Computed values

| formula | space group | system | method | remark | ⁶³Cu anisotropic hyperfine constant b (A∥ = a + 2b) [MHz] |
|---|---|---|---|---|---|
| 3C-SiC | #216 | Cu substituting for Si (Cu_Si), 3C polytype, charge -1, spin 1, about C3v symmetry, nucleus: Cu with 4 C at 1.99 to 2.02 Å, part of the defect and with the most spin | HSE06 | transition-metal guests' couplings missed their lab check; the orbital term is left out, and may be large | -51.0 |